| Formula | Functional | Stark difference dipole along z [D] |
|---|---|---|
| OV⁰ in 3C-SiC with side C+C+C at (−1.5, −1.5, +1)% strain | ΔSCF r²SCAN with Berry-phase dipoles | -0.878 |